* Sn4TeS7 (P3m1): HSE06+D3 calculated lowest direct bandgap 1.596 eV
* Y2Se2Te (Immm): SCAN+rVV10 calculated lowest direct bandgap 2.165 eV
* barium zinc antimonide BaZn2Sb2 (P-3m1), (11-20) surface, film thickness 9.1 Å: optB88-vdW calculated lowest direct bandgap 0.957 eV
* Hg2Zn3Se3Te2 (11-20) surface (R3m), film thickness 8.5 Å: HSE06 calculated lowest direct bandgap 1.879 eV